{"compound": "bare Cu(111) surface", "system": "surface Cu atom (bonded to H and 9 Cu, and to Al of the adsorbate; 0.1 Å above the adsorbate-free surface's top heavy atom; one of 2 alike) beside reacted AlH3(NEtMe2) (split into C4H13AlN (on Cu) and H (on Cu)), adsorbed at an areal density of 1.14/nm²", "method": "PBEsol ΔSCF on r2SCAN+rVV10 geometries", "remark": "its lab check passed, but had no case like this; other products may be lower", "Cu 2p3/2 core-level binding energy relative to E_F (calibrated against one experimental peak) [eV]": 933.18, "binding energy offset of the copper 2p3/2 photoemission peak from the substrate's own peak [eV]": 0.37}